First-principles data

| formula | symmetry | system | theory | d_min(Mo–As), q = 0 [Å] | displacement of Mo from the lattice site in charge state 0 [Å] |
|---|---|---|---|---|---|
| AlAs4In3 | P-43m, No. 215 | Al-site Mo (MoAl), ordered alloy | hybrid DFT (HSE06) | 2.52 | 0.13 |